DFT results

low-density amorphous InGaZnO4 (4.75 g/cm³), In atom (with a share of the trapped electrons; neighbours O at 2.15, 2.19 and 2.33 Å; nearest metal In at 2.87 Å; 2.96 Å from the defect) at an O vacancy holding one H (charge -1; as H on metal; the missing O was bonded to 2 In, 1 Ga and 1 Zn; nearest metals Ga at 1.7 Å, Zn at 2.6 Å, In at 2.6 Å, In at 3.0 Å and Zn at 3.4 Å) by r2SCAN (remark: such values missed their lab check, which had only other elements; a learned potential made the glass; it may ionize in a larger cell; metals trap two of the electrons, and in HSE06 such forms are almost never as stable as charge +1; includes a lasting rearrangement of the glass; the sign means little, as η is near 1) => QCC C_Q for In-115 271 MHz, η (EFG) 0.90
a-InGaZnO (In:Ga:Zn = 4:1:1), In atom (bonded to 6 O; to 5 O without the defect; 2.76 Å from the defect) at interstitial H (charge -1; as a hydroxyl; nearest metals Ga at 2.4 Å, In at 2.6 Å, In at 2.7 Å, In at 2.8 Å and In at 3.2 Å) by HSE06 on r²SCAN geometries (remark: such values missed their lab check, which had only other elements; a learned potential made the glass; metals trap two of the electrons, and in HSE06 such forms are almost never as stable as charge +1; includes a lasting rearrangement of the glass) => QCC C_Q for In-115 -309 MHz
a-InGaZnO (In:Ga:Zn = 3:1:1), In atom (bonded to 6 O; 3.07 Å from the defect) at interstitial H (charge -1; as a hydroxyl; nearest metals In at 2.5 Å, Zn at 2.7 Å, In at 2.7 Å, In at 2.8 Å and In at 3.1 Å) by HSE06 on r²SCAN geometries (remark: such values missed their lab check, which had only other elements; a learned potential made the glass; it may ionize in a larger cell; metals trap two of the electrons, and in HSE06 such forms are almost never as stable as charge +1; includes a lasting rearrangement of the glass) => QCC C_Q for In-115 95 MHz
amorphous oxide of In and Zn in the atomic ratio 1:1, In atom (bonded to 6 O; 2.78 Å from the defect) at an O vacancy holding one H (charge +1; as H on metal; the missing O was bonded to 4 In; nearest metals In at 2.1 Å, In at 2.2 Å, In at 2.8 Å, Zn at 3.2 Å and In at 3.2 Å) by r2SCAN (remark: such values missed their lab check, which had only other elements; a learned potential made the glass; includes a lasting rearrangement of the glass) => QCC C_Q for In-115 -254 MHz, η (EFG) 0.31
amorphous oxide of In and Zn in the atomic ratio 2:1, In atom (bonded to 5 O; 3.04 Å from the defect) at interstitial H (charge -1; as H on metal; nearest metals In at 1.8 Å, In at 1.9 Å, Zn at 2.9 Å, In at 3.0 Å and Zn at 3.4 Å) by HSE06 on r²SCAN geometries (remark: such values missed their lab check, which had only other elements; a learned potential made the glass; usually not the lowest form at this charge) => QCC C_Q for In-115 114 MHz
amorphous In-Ga-Zn oxide (In:Ga:Zn = 3:1:2), In atom (bonded to 6 O at 2.05 to 2.30 Å), defect-free, quenched sample 2 by r2SCAN (remark: such values missed their lab check, which had only other elements; a learned potential made the glass) => QCC C_Q for In-115 -238 MHz, η (EFG) 0.10
amorphous oxide of In and Zn in the atomic ratio 1:3, In atom (bonded to 6 O; 3.65 Å from the defect) at interstitial H (charge -1; as a hydroxyl; nearest metals Zn at 2.3 Å, Zn at 2.5 Å, Zn at 2.6 Å, In at 2.7 Å and Zn at 3.0 Å) by LAK on r²SCAN geometries (remark: such values missed their lab check, which had only other elements; a learned potential made the glass; it may ionize in a larger cell; metals trap two of the electrons, and in HSE06 such forms are almost never as stable as charge +1) => QCC C_Q for In-115 187 MHz
a-InGaZnO (In:Ga:Zn = 2:1:1), In atom (bonded to 5 O at 2.07 to 2.22 Å), defect-free, quenched sample 1 by r²SCAN with semicore states (remark: such values missed their lab check, which had only other elements; a learned potential made the glass) => QCC C_Q for In-115 -145 MHz
a-In2O3, In atom (bonded to 5 O; to 6 O without the defect; 3.44 Å from the defect) at interstitial H (charge +1; as a hydroxyl; nearest metals In at 2.4 Å, In at 2.4 Å, In at 2.8 Å, In at 2.9 Å and In at 3.3 Å) by HSE06 on r²SCAN geometries (remark: such values missed their lab check, which had only other elements; a learned potential made the glass) => QCC C_Q for In-115 380 MHz
a-InGaZnO (In:Ga:Zn = 1:2:1), In atom (bonded to 5 O; 3.41 Å from the defect) at an O vacancy holding one H (charge +1; as H on metal; the missing O was bonded to 1 In and 2 Ga; nearest metals Ga at 1.9 Å, In at 2.0 Å, Ga at 2.9 Å, In at 3.1 Å and Zn at 3.3 Å) by HSE06 on r²SCAN geometries (remark: such values missed their lab check, which had only other elements; a learned potential made the glass; includes a lasting rearrangement of the glass) => QCC C_Q for In-115 182 MHz
amorphous In-Ga-Zn oxide (In:Ga:Zn = 3:2:1), In atom (with a share of the trapped electrons; neighbours O at 2.10, 2.13, 2.35 and 2.41 Å; nearest metal In at 2.89 Å; 2.85 Å from the defect) at interstitial H (charge -1; as a hydroxyl; nearest metals Zn at 2.3 Å, In at 2.5 Å, Ga at 2.6 Å, In at 2.8 Å and In at 3.4 Å) by r2SCAN (remark: such values missed their lab check, which had only other elements; a learned potential made the glass; it may ionize in a larger cell; metals trap two of the electrons, and in HSE06 such forms are almost never as stable as charge +1) => QCC C_Q for In-115 -303 MHz, η (EFG) 0.64
amorphous In-Ga-Zn oxide (In:Ga:Zn = 4:2:3), In atom (bonded to 5 O; 2.57 Å from the defect) at an O vacancy holding two H (charge +2; as one H on metal and a hydroxyl; the missing O was bonded to 3 In; nearest metals In at 2.0 Å, In at 2.2 Å, In at 2.2 Å, Ga at 3.0 Å and Zn at 3.1 Å) by r2SCAN (remark: such values missed their lab check, which had only other elements; a learned potential made the glass) => QCC C_Q for In-115 -227 MHz, η (EFG) 0.86
a-InGaZnO (In:Ga:Zn = 5:1:6), In atom (with a share of the trapped electrons; neighbours O at 2.11, 2.13, 2.16 and 2.65 Å; nearest metal In at 2.78 Å; 4.52 Å from the defect) at interstitial H (charge -1; as a hydroxyl; nearest metals Zn at 2.4 Å, In at 2.6 Å, In at 2.8 Å, In at 2.9 Å and In at 3.1 Å) by LAK on r²SCAN geometries (remark: such values missed their lab check, which had only other elements; a learned potential made the glass; metals trap two of the electrons, and in HSE06 such forms are almost never as stable as charge +1; includes a lasting rearrangement of the glass) => QCC C_Q for In-115 254 MHz, η (EFG) 0.78
amorphous oxide of In and Ga in the atomic ratio 1:1, In atom (bonded to 5 O at 2.08 to 2.31 Å), defect-free, quenched sample 2 by LAK on r²SCAN geometries (remark: such values missed their lab check, which had only other elements; a learned potential made the glass) => QCC C_Q for In-115 -158 MHz